SnTiSr<sub>2</sub>O<sub>6</sub> in I4/m, tetragonal by GGA-PBEsol => E<sub>form</sub> -2.8 eV/atom
Ag2CuSn in Pmn21 by GGA-PBEsol => E<sub>form</sub> 0.0 eV/atom
Ni<sub>5</sub>CoFe<sub>2</sub> in P4/mmm, tetragonal by PET-OMat-S (machine-learned potential) => E<sub>form</sub> -0.1 eV/atom
AlBNSb in P-6m2 by rev-vdW-DF2 => E<sub>form</sub> 0.3 eV/atom